rutile (TiO₂), Al_Ti–Mg_Ti pair, charge 0, spin 1/2, about C1 symmetry, nucleus: O with 3 Ti at 1.92 to 2.03 Å, 2.98 Å from the atom with the most spin
functional: DD-PBE0 on HSE06 geometries
remark: a lower, rearranged state exists
isotropic ¹⁷O hyperfine coupling a: -4.06 MHz
axial ¹⁷O hyperfine coupling b (A∥ = a + 2b): -6.26 MHz
quadrupole coupling eQVzz/h of ¹⁷O: 1.63 MHz
net spin on the atom (in its Voronoi cell): 0.036 electrons

polar orthorhombic HfO₂ (Pca2₁, #29), Ti_Hf center, charge +1, spin 1/2, about C1 symmetry, nucleus: O with 3 Hf at 2.02 to 2.19 Å, 5.06 Å from the atom with the most spin
functional: r2SCAN on HSE06 geometries
remark: a lower, rearranged state exists; the electron may be partly the host's own; in a test radical the isotropic part was over 25% off the all-electron value
isotropic ¹⁷O hyperfine coupling a: -4.06 MHz
axial ¹⁷O hyperfine coupling b (A∥ = a + 2b): -3.92 MHz